the gas-phase dissociative ionization e⁻ + OsO → Os⁺ + O + 2 e⁻
functional: CCSD(T)//ωB97X-D3(BJ)
remark: not checked against measurements; a large triples correction; a ground state's spin is unsure; lacks the spin-orbit correction
thermochemical threshold at 0 K: 13.29 eV

the reaction Ta(CH3)3Cl2(g) + 25/2 SiH2Cl2(g) → TaSi2(s) + 15/2 SiHCl3(g) + 3 SiH3CH3(g) + 2 H2(g) + 9/2 HCl(g)
functional: ωB97M-V with measured sublimation enthalpies and rev-vdW-DF2's formation energy of the solid
remark: this method missed its lab check
ΔHr at 298 K: -0.61 eV

amorphous Si3N4 with 4.3 F and 4.3 NH per nm², etch step (*N)2SiF2 + CHF3(g) → (*N)SiF3 + *N(CHF2) (CHF3 breaking the Si-N back bond; once the site has reacted with 1 HF), at the Si that starts bonded to F at 1.58, F at 1.58, N at 1.72 and N at 1.74 Å, whose 1.72 Å bond breaks, 1.16 nm² cell
functional: r2SCAN+rVV10
remark: its edge-sharing tetrahedra may be unusually reactive; one patch of a glass that a learned potential made; one site of one small amorphous model; the surface is metastable, as it has a lower form
equilibrium length of the product's new Si-F bond: 1.57 Å
equilibrium length of the product's new N-C bond: 1.42 Å

cubic molybdenum (Im-3m), freestanding 1.12-nm-thick (110)-oriented thin film, thickness of 5 atomic planes
functional: PBEsol + non-self-consistent spin-orbit coupling on rescaled r2SCAN geometries
Fermi-level DOS per atom: 0.737 states/(eV atom)

glassy InGaZnO₄, O atom (bonded to 1 In, 1 Ga and 2 Zn at 1.95 to 2.10 Å), melt-quench model no. 1, without defects
functional: r2SCAN with semicore states
remark: such values missed their lab check; a learned potential made the glass
¹⁷O quadrupole coupling constant (C_Q): -1.82 MHz

bare GaAs(111)A-(2×2), reaction SiH4(g) → SiH3* + H* (dissociative adsorption; SiH3 goes to the As atom and H to the Ga atom) at two bonded surface atoms (bare Ga and bare As), 1.66 nm² supercell
functional: transition-state theory on ωB97M-V//r2SCAN+rVV10
remark: r2SCAN+rVV10 missed its lab check on barriers; a higher saddle may lie on the way
log10 of the reaction rate per free site in s⁻¹ from the gas at 1 Torr and 400 °C: -4.7
log10 of the reaction rate per free site in s⁻¹ from the gas at 1 Torr and 550 °C: -3.4
log10 of the reaction rate per free site in s⁻¹ from the gas at 1 Torr and 700 °C: -2.5
log10 of the rate constant in s⁻¹ from the adsorbed state at 400 °C: 2.4
log10 of the rate constant in s⁻¹ from the adsorbed state at 550 °C: 3.9

clean NiSi(010) (Pnma setting, b the shortest axis), O atom (bonded to N, and to Si of the surface) of intact adsorbed N2O, surface coverage 0.89 nm⁻²
functional: r2SCAN ΔSCF on r2SCAN+rVV10 geometries
remark: not checked against measurements; the thin slab distorts; the surface is metastable, as it has a lower form; at best metastable, as a reacted form is lower; a bond of the surface opens
BE(O 1s) + Φ(adsorbate-free surface) − BE(O 1s, O bonded to N in N₂O gas): -6.02 eV
O 1s initial-state shift vs. N-bound O in N₂O(g), adsorbate-free surface work function added: -1.47 eV
final-state relaxation contribution to the O 1s chemical shift from oxygen bonded to nitrogen in the free N₂O molecule, vacuum-referenced by adding the adsorbate-free surface's work function: -4.55 eV

an interstitial N2 molecule in amorphous In-Ga oxide (In:Ga = 2:1), at a site beside a void where it rests at charge 0 as an N2 molecule, with N bonded to no metal, and N bonded to no metal, Fermi level at the conduction band minimum, against N2 gas
functional: HSE06 (relaxed in HSE06)
remark: a learned potential made the glass; not checked against measurements; without dispersion; one site in one model
defect formation energy E^f[X^q] for q = 0: 1.26 eV

bare monoclinic HfO₂(001) substrate, ordered monolayer of the thiol C12H10S (R-SH → RS* + H*, R = biphenyl-4-yl, H* on a surface anion), 2.53 molecules/nm², 2 per cell
functional: r2SCAN+rVV10 on rev-vdW-DF2 geometries
remark: this kind of calculation missed its lab check; such changes were mostly too negative; includes a rearrangement of the surface
coating-induced vacuum level shift without band bending: -0.54 eV

an isolated pair of neutral Ge and Sn atoms, lowest electronic state found, head-on collision, by centre-of-mass energy
functional: scalar-relativistic Hartree-Fock
remark: not checked against measurements
distance of closest approach r0 at E = 1 eV: 2.047 Å
distance of closest approach r0 at E = 3 eV: 1.923 Å
distance of closest approach r0 at E = 10 eV: 1.675 Å
distance of closest approach r0 at E = 30 eV: 1.405 Å
distance of closest approach r0 at E = 100 eV: 1.124 Å
distance of closest approach r0 at E = 300 eV: 0.894 Å

bond cleavage in adsorbed SiCl₃OC(CH₃)(CHC(CH₃)(O)) yielding the adsorbates SiCl₂OC(CH₃)(CHC(CH₃)(O)) and Cl on the Si-terminated (011) facet of the MnP-type phase of RhSi (cell edges b < a < c)
functional: RPBE//rev-vdW-DF2
remark: a lower, chelated state may have been missed
forward barrier Ea,fwd, referenced to the adsorbed reactant: 1.03 eV

NbAs (I41md), free-standing 0.44 nm diameter [100] nanowire, 3 atoms per repeat, as NbAs2
functional: DFT-r2SCAN
remark: not checked against measurements; magnetic here, unlike the bulk, perhaps spuriously
energy ΔE above the bulk crystal at T = 0 K with a gray arsenic reservoir for atoms in excess of stoichiometry: 1.390 eV/atom
E_excess/A_nominal at 0 K (surplus atoms vs. gray As): 1.39 J/m2

elemental silicon-I, interstitial Mn, charge +1, spin 2, about C3v symmetry, nucleus: Si with 4 Si at 2.34 to 2.35 Å, 4.81 Å from the atom with the most spin, mean of 3 alike
functional: DD-PBE0 on HSE06 geometries
remark: the isotropic part lacks core polarization
isotropic ²⁹Si hyperfine parameter A_iso: -3.48 MHz
axial component b of the ²⁹Si hyperfine tensor (A∥ = a + 2b): -0.83 MHz

cubic indium monophosphide (F-43m), titanium on an indium site at an antiphase domain boundary lying on (110), after a lateral shift from the ideal structure, charge state +1
functional: PBEsol on r2SCAN geometries
remark: not checked against measurements; the reference site may not be converged
ΔE_seg (site adjacent to the fault plane, nearest position, negative = segregation favored): 0.694 eV
minimum segregation energy among sites near the fault, negative if attractive: -0.011 eV

aqueous cleavage of the Si-Si bond of Si(SiH3)(CH3)(OH)-SiH3 (a cluster model of silicon with carbon) by OH⁻, with 3 extra explicit water molecules and 1 M etchant, via an associative route
functional: B3LYP-D4/C-PCM
remark: this method missed its lab check; B3LYP-D4 and ωB97M-V disagree, so the saddle may be misplaced
free energy difference at 25 °C between the two points that fix the ωB97M-V barrier (upper minus lower): 87.9 kJ/mol

CH₃O* on N/Ti-terminated TiN(100), supercell area of 1.07 nm²
functional: r2SCAN+rVV10//rev-vdW-DF2
remark: not checked against measurements; the surface itself rearranges; a forced packing, past saturation
mean formation energy per adsorbate at 12.1 per nm², referenced to CH₄(g), H₂O(g) and H₂(g): 0.66 eV

bare (110) face of tungsten, dicarbonyl(methylcyclopentadienyl)(nitrosyl)molybdenum adsorbed on a full inhibitor layer of butanethiol (bound by BuSH → C4H9* + S* + ½ H2; 2.7 per nm²), less one molecule per cell,, surface cell area 1.48 nm²
functional: transition-state theory on optB88-vdW//r2SCAN+rVV10
remark: not checked against measurements; with estimated vibrations
Arrhenius desorption activation energy of the intact molecule at 250 °C: 1.02 eV
log10 of the molecular desorption rate constant in s⁻¹ at 150 °C: 5.7
log10 of the molecular desorption rate constant in s⁻¹ at 250 °C: 8.0
log10 of the molecular desorption rate constant in s⁻¹ at 350 °C: 9.6

Al-terminated γ-TiAl(110) with one Ti atom replaced by Si at a depth of 4.2 Å, indexed on the four-atom unit cell
functional: BEEF-vdW on rescaled rev-vdW-DF2 geometries
remark: the same calculation in rev-vdW-DF2 missed its lab check on pure metals
Si_Ti defect formation energy with chemical potentials from solid Si and solid Ti: 0.07 eV

orthorhombic Hf0.5Zr0.5O2 between W(001) electrodes, Hf atom (bonded to 4 O at 2.08 to 2.24 Å and 1 W at 2.80 Å; 2.5 Å into the orthorhombic Hf0.5Zr0.5O2 from the electrode's outer plane that the polarization points towards) in a stack
functional: LAK ΔSCF on r2SCAN geometries
remark: atoms' shifts narrowly missed their lab check; one small model of the interface; a final state screened by an electron from the metal, up to 1 eV under the poorly screened one; the oxide's binding energies are probably too high
Hf 4f chemical shift with respect to HfF₄ vapour (solid's binding energy from the Fermi level, vapour's from the vacuum level): -9.39 eV

otherwise H-terminated 4H-SiC(000-1) with bilayer steps, reaction Cl* + H* → HCl(g) (recombinative desorption) at two neighbouring atoms of a step's edge (Si-Cl and Si-H), 2.62 nm² supercell
functional: ωB97M-V//r2SCAN+rVV10
remark: not checked against measurements
ΔE_rxn (separated products): 4.63 eV

amorphous Al₂O₃ surface with 7.2 fluorine atoms per square nanometer, etch step *AlF2 + *O + HF(g) + H2O(g) → *AlF2-F + *O-H + H2O(g) (HF splitting its H-F bond over AlF2 and O, with H2O as the proton's relay), site with one Al initially bonded to two F (1.65, 1.72 Å) and two O (1.79, 1.82 Å), cell area 1.11 nm²
functional: r2SCAN+rVV10
remark: not checked against measurements; a better way to the gas may need less; one patch of a glass that a learned potential made; one site of one small amorphous model; other bonds change too; the surface is metastable, as it has a lower form
energy required to desorb the volatile reaction product: 1.16 eV

S + Kr system (two neutral atoms in free space), head-on approach along the lowest potential curve found, at the stated c.m. energy
functional: scalar-relativistic r2SCAN
remark: not checked against measurements
distance of closest approach r0 at E = 1000 eV: 0.524 Å
distance of closest approach r0 at E = 3000 eV: 0.347 Å

gaseous ZnEt2(AsH3)
functional: PBE0-D3(BJ)
central-atom-to-ligand Zn-C distance: 1.949 Å
central-atom-to-ligand Zn-As distance: 3.197 Å
IAO atomic charge at the Zn center: 1.16 e
Bader partial charge on the Zn centre: 0.79 e

Be + N system (two neutral atoms in free space), unrestricted formalism, lowest electronic state obtained
functional: scalar-relativistic r2SCAN
remark: spin-contaminated, so the true ground state's may differ
number of spin-up minus spin-down electrons with the atoms 1.3 Å apart: 1